First-principles data

## dication [Ce(C$_{2}$H$_{3}$O$_{2}$)$_{2}$(H$_{2}$O)$_{6}$]²⁺ in water, bicapped square antiprismatic, singlet, ligand bound by 4 carboxyl O; ligand, in any protonation state: acetate
B3LYP-D4/C-PCM with no outer waters results
smallest bond length r(Ce–O) to a ligand carboxyl group: 2.418 Å
maximum Ce–O(carboxyl) bond distance: 2.457 Å
minimum Ce–O(H2O) bond distance: 2.489 Å
Ce–H2O bond length (max): 2.553 Å